Simulation summary

We ran ωB97M-V/SMD//B3LYP-D4 on the intermediate in the aqueous cleavage of the Si-C bond of Si(OH)3-CH2SiH3 (a cluster model of SiC or SiCO) by HF (4 further explicit waters, etchant at 1 mol/L, dissociative path; at this point: with the bond broken and nothing in its place) and found that its central Si atomic charge (IAO) is 1.89 e and its IAO-derived partial atomic charge on the C being displaced is -0.89 e.

When INT2 for Si–Ge cleavage by HF in the SiGe cluster model SiH2(OH)-Ge(SiH3)3 in aqueous solution (3 further explicit waters, etchant at 1 mol/L, associative path; at this point: with the bond broken and a new group on the center) is calculated with ωB97M-V/SMD//B3LYP-D4, the central Si atomic charge (IAO) is 1.43 e, the IAO-derived partial atomic charge on the Ge being displaced is -0.64 e and the Wiberg bond order of the new Si–F bond is 0.59.